Computed values

* RhPt in R-3m: r2SCAN principal EFG component Vzz at the Pt site 1.45 ×10²¹ V/m², EFG asymmetry parameter η at the Pt site 0.00
* tetragonal barium tritelluride (001) grown on cubic boron nitride (100): r2SCAN+rVV10 closest atomic contact across the interface 2.34 Å
* Mg8Rh2Pt in C2/m: r2SCAN principal EFG component Vzz at the Pt site -9.62 ×10²¹ V/m², EFG asymmetry parameter η at the Pt site 0.83
* MnGe2Br6 in C2/m: r2SCAN+SOC μ_orb of Mn (spins ∥ b) 0.014 Bohr magnetons, orbital magnetic moment of manganese with spins along [1 0 0.15] 0.015 Bohr magnetons
* sodium peroxydisulfate in P-1, for T = 300 K: r2SCAN median heat-carrier lifetime 2.0 ps
* Mo2FeNi3 in P63/mmc: r2SCAN+SOC magnetocrystalline anisotropy coefficient -1.70 MJ/m³, magnetocrystalline energy -0.20 meV per magnetic atom
* CaZn2Si2O7·H2O in Aea2, at 300 K: r2SCAN four-phonon percentage of the total scattering rate of heat-carrying phonons 5, percentage of lattice thermal conductivity from wave-like tunnelling 8
* Ca2V3O8 in C2/m: GW (G0W0@r2SCAN) calculated Eg^dir 1.38 eV, calculated band-gap energy (incl. SOC) 1.21 eV
* SrSnIrO6 in P-31c: r2SCAN+SOC orbital magnetic moment of iridium with spins along [104] -0.030 Bohr magnetons, orbital magnetic moment of oxygen with spins along [104] 0.013 Bohr magnetons, orbital magnetic moment of iridium with spins along [1 0 −0.07] -0.008 Bohr magnetons, orbital magnetic moment of oxygen with spins along [1 0 −0.07] 0.011 Bohr magnetons
* Ni2In/6H-SiC(0001) stack: r2SCAN interface energy 0.93 J/m²
* Ni2Pd in I4/mmm: r2SCAN+SOC μ_orb of Pd (spins ∥ c) 0.026 Bohr magnetons
* Ge3As2Te6 in R3m, conduction electrons: r2SCAN+SOC (remark: The undoped crystal's own electrons and holes change the coefficient by 10 μV/K or more up to 10²⁰ per cm³ at 300 K, up to 10²⁰ at 600 K and up to 10²¹ at 900 K, and the second set's often at heavier doping and lower temperature too. Those values, of which some even have their sign reversed, hang on the overlap, and on giving electrons and holes the same relaxation time. r2SCAN can close a real gap. HSE06 gives these bands no gap) Seebeck coefficient α for a doping density of 1e+21/cm³ at 300 K -21 μV/K
* Mg6IrBi2 in Immm, Ir-193 Mossbauer data: r2SCAN+rVV10 ΔEQ(Ir) -3.55 mm/s, principal EFG component Vzz at the Ir site -22.5 ×10²¹ V/m², EFG asymmetry parameter η at the Ir site 0.37
* Ta2MoCo in P4/mmm: r2SCAN+SOC magnetocrystalline anisotropy coefficient 0.75 MJ/m³, magnetocrystalline energy 0.29 meV per magnetic atom, μ₀H_a 8.1 T, magnetic hardness parameter κ 4.18, upper bound on (BH)_max 11 kJ/m³
* Sr2ZnAl in R3m: r2SCAN+rVV10 principal EFG component Vzz at the Zn site 7.30 ×10²¹ V/m², EFG asymmetry parameter η at the Zn site 0.00, size of the Zn NMR quadrupolar coupling CQ 21.5 MHz, highest NQR transition frequency for Zn 6.46 MHz, principal EFG component Vzz at the Al site 1.84 ×10²¹ V/m², EFG asymmetry parameter η at the Al site 0.00
* Sc2MgHf in R-3m: r2SCAN principal EFG component Vzz at the Sc site -0.94 ×10²¹ V/m², EFG asymmetry parameter η at the Sc site 0.00, size of the Sc NMR quadrupolar coupling CQ 4.98 MHz, highest NQR transition frequency for Sc 1.07 MHz, principal EFG component Vzz at the Mg site -1.82 ×10²¹ V/m², EFG asymmetry parameter η at the Mg site 0.00
* monoclinic aluminum niobate in C2/m, substitutional Ti on the Nb site (Ti_Nb), defect formation energy minimized over growth conditions: r2SCAN with HSE06 band edges formation energy (EF = Eg/2) 0.69 eV
* La2Mg4NiAu in Amm2: r2SCAN principal EFG component Vzz at the Au site 33.4 ×10²¹ V/m², EFG asymmetry parameter η at the Au site 0.20
* Ba4Bi2O in I4/mmm: r2SCAN+SOC (remark: The undoped crystal's own electrons and holes change the coefficient by 10 μV/K or more up to 10¹⁸ per cm³ at 600 K and up to 10¹⁹ at 900 K, and the second set's often at heavier doping and lower temperature too. Those values hang on the gap, and on giving electrons and holes the same relaxation time. r2SCAN usually makes a gap too narrow. HSE06 gives these bands a gap of 0.48 eV) intrinsic Seebeck coefficient at 900 K 5 μV/K
* zinc-blende GeSi, substitutional La on the Ge site (La_Ge), defect formation energy minimized over growth conditions: r2SCAN with HSE06 band edges formation energy E_f of the defect with charge +1 for a Fermi level at the top of the valence band 4.36 eV, formation energy E_f of the defect with charge 0 for a Fermi level at the top of the valence band 4.65 eV
* indium phosphite in P6_3/m, for T = 300 K: r2SCAN lattice thermal conductivity along the a axis 1.1 W/mK, lattice thermal conductivity κl in the b direction 1.1 W/mK, κL,c 4.8 W/mK
* non-crystalline Si42.86N57.14 (at.%), C interstitial (C_i), site-to-site average: HSE06 (remark: this method failed its lab check in oxides; a learned potential made the glass) effective electron–electron correlation energy U (charge state +1) 0.52 eV
* Cs8Au3I4 in C2/m: r2SCAN+rVV10 shifted to the HSE06 gap calculated absorption onset relative to the band gap 0.13 eV, ideal PCE at 0.5 μm absorber thickness (direct transitions only) 9.9 %
* 21R-silicon carbide in R3m: r2SCAN αh 0.610, polaron binding energy for holes 74 meV
* LaHfFe10 in Pmmm: r2SCAN+SOC magnetocrystalline energy 0.17 meV per magnetic atom
* NiRhPd4 in C2/m: r2SCAN+SOC orbital magnetic moment of nickel with spins along [0.44 0 1] 0.074 Bohr magnetons, orbital magnetic moment of rhodium with spins along [0.44 0 1] 0.094 Bohr magnetons, orbital magnetic moment of rhodium with spins along [−0.18 0 1] 0.082 Bohr magnetons
* MgFeZn in Imma: r2SCAN+SOC μ_orb of Fe (spins ∥ b) 0.069 Bohr magnetons, μ_orb of Fe (spins ∥ c) 0.064 Bohr magnetons
* Y4RuIr in C2/c: r2SCAN principal EFG component Vzz at the Ir site 16.6 ×10²¹ V/m², EFG asymmetry parameter η at the Ir site 0.66
* In3Sn in I4/mmm: r2SCAN E above hull 76 meV atom⁻¹
* cubic copper niobium selenide (110) grown on cubic cadmium sulfide (110): r2SCAN+rVV10 work of separation W_sep 0.62 J/m², interface dipole 1.52 eV
* Mg2Pt4Cu2B in I4/mmm: r2SCAN principal EFG component Vzz at the Cu site -0.37 ×10²¹ V/m², size of the Cu NMR quadrupolar coupling CQ 1.95 MHz, highest NQR transition frequency for Cu 0.976 MHz
* CrNi5Rh6 in Cmmm: r2SCAN+SOC μ_orb of Cr (spins ∥ c) 0.003 Bohr magnetons, μ_orb of Cr (spins ∥ b) 0.012 Bohr magnetons